hydroxylated anatase TiO2(001) at a terminal OH coverage of 4.7 nm⁻², surface Ti atom (bonded to 5 O, and to Cl of the adsorbate; 1.6 Å below the adsorbate-free surface's top heavy atom; one of 2 alike) beside intact adsorbed SiCl4, surface coverage 0.78 nm⁻² / PBEsol ΔSCF on r²SCAN+rVV10 geometries (remark: its lab check passed, but had no case like this; the real surface's full reconstruction is left out; less sure for a transition metal in a compound) / Ti 2p3/2 binding energy shift relative to the substrate peak: -0.06 eV